Simulation summary

| Crystal | System | Method | Remark | Ratio of free-electron concentration to dopant concentration |
|---|---|---|---|---|
| heavily antimony-doped Si$_3$Ge (P-4m2) with 12.5% germanium-site substitution (1.5×10²¹ cm⁻³) | ordered alloy, periodic array of neutral dopants, at the undoped r2SCAN lattice, no spin-orbit coupling | r2SCAN | not checked against measurements | 1 |